In3AsS2 (Pmma) / HSE / theoretical band-gap energy 1.21 eV
tetragonal Ru3Si (P4/mmm), dilute Hg impurity / r²SCAN / enthalpy of solution of Hg 1.13 eV / mercury solution energy E_sol at saturation 1.13 eV / Hg impurity relaxation volume Ω_rel 6.5 Å3
Ba2Mg3F10 (C2/m) / r²SCAN / shear modulus μ 38 GPa / Young's modulus (Y) 98 GPa
trigonal Bi4GeSe7 (10-13) (P-3m1) / r2SCAN+rVV10 / specific surface energy 0.45 J m-2